compound; symmetry; system; theory; calculated band gap [eV]; experiment
Rh2Mo5Ta; P-4m2, tetragonal; cell parameters taken from TaV5Rh2; HSE06; 0.0; -
Al4SrO7; C2/c, monoclinic; under biaxial strain of +2% in the (001) plane, other dimensions fixed; CAM-B3LYP; 8.5; Al4SrO7 (C2/c): optical gap 5.11 eV (powder, doped with 15% Dy3+, combustion synthesis, UV absorption)
Hg4BeSe5; I-4, tetragonal; -; HSE06; 0.6; -
RbNbO3; P4mm; -; rSCAN; 2.1; -